DFT results

r²SCAN+rVV10 run on (101) face of α-cristobalite SiO2 bearing 2.4 –OSi(CH3)3 and 2.4 –OH groups per square nanometer, band of the symmetric Si-C stretch of CH3 bonded to Si (one mode per cell) at the reacting site after the step O-H* + SiMe3(NMe2) → O-SiMe3* + HNMe2, 1.6 nm² supercell (remark: such values missed their lab check in r2SCAN+rVV10; one of several forms of this termination; the product may have lower forms; less sure, as it couples to atoms that were held) finished: harmonic vibrational frequency = 605 cm^-1, harmonic wavenumber after deuteration (H → D) = 550 cm^-1